Simulation summary

crystal & symmetry & system & functional & remark & result \\
\hline
Hf5VC2N4 & P3m1 & - & r2SCAN & - & density of states within about 0.4 eV of the Fermi energy 0.324 states/eV per atom \\
BaLa5Sb6(010) & C2/m, no. 12 & 20.8-Å-thick slab & PBEsol & doubtful: the cells may differ in a second way, such as a distortion that only some of them made, so their differences needn't come from the stated change & work function 3.60 eV \\